Simulation summary

The (210) surface of PdSn2O6 (P42/mnm) was studied in r2SCAN (remark: may be polar), where its surface energy σ equals 1.57 J m⁻².
Within PBEsol, the (001) surface of Zr₉S₂ (zirconium sulfide) (P2₁/c, monoclinic) is found to have a surface energy σ of 1.52 J m⁻².
Within r²SCAN+D4, a (101̄)-oriented Se1 Te2 Zr1 surface (P2₁/m, monoclinic) is found to have a surface energy σ of 0.16 J m⁻².
Within r2SCAN, the (213̄0) surface of Sr₂Tl intermetallic (P6̄2m, hexagonal) (remark: perhaps lowered by a distortion) is found to have a surface energy σ of 0.49 J m⁻².
The (101̄0) surface of MoRuB₄ (molybdenum ruthenium boride) (P6̄m2, hexagonal) was studied in r2SCAN, where its surface energy σ equals 2.61 J m⁻².
a (113̄)-oriented Ge1 Pb2 Sn1 Te4 surface (Cm, monoclinic) was studied in r2SCAN, where its surface energy σ equals 0.21 J m⁻².
The (001) surface of Pd₂Cu₁₁Zn₇ intermetallic (P4/mmm, tetragonal) (same orientation, cut at a different position) was studied in r2SCAN, where its surface energy σ equals 1.45 J m⁻².
The (211) surface of MnGa₂S₄ (manganese gallium sulfide) (I4̄, tetragonal) was studied in r2SCAN, where its surface energy σ equals 0.59 J m⁻².
The (110) surface of Pd₄CdSi₃ (palladium cadmium silicide) (Pmn2₁, orthorhombic) was studied in r2SCAN, where its surface energy σ equals 1.04 J m⁻².
The (001) surface of CuAlAs₄ (copper aluminum arsenide) (P4₁, tetragonal) was studied in r2SCAN (remark: may be polar), where its surface energy σ equals 0.73 J m⁻².
a (201)-oriented B4 C1 surface (Cm, monoclinic) was studied in r2SCAN (remark: may be polar), where its surface energy σ equals 3.62 J m⁻².
Within r2SCAN, a (1̄11)-oriented Cd1 Cl6 Ga2 Hg3 S2 surface (P1̄, triclinic) is found to have a surface energy σ of 0.19 J m⁻².
a (103)-oriented As3 Ba2 Ca2 F5 Zn3 surface (P4/nmm, tetragonal) was studied in r2SCAN, where its surface energy σ equals 0.58 J m⁻².
a (310)-oriented tetragonal zircon BiVO₄ surface was studied in r²SCAN+rVV10, where its surface energy σ equals 0.62 J m⁻².
Within r2SCAN, the (102) surface of Cs4RbSiBiAs2 (P21/m) (remark: perhaps lowered by a distortion) is found to have a surface energy σ of 0.18 J m⁻².
The (112) surface of Pd₅Ag₃Au₄ intermetallic (P4̄m2, tetragonal) was studied in r2SCAN, where its surface energy σ equals 1.30 J m⁻².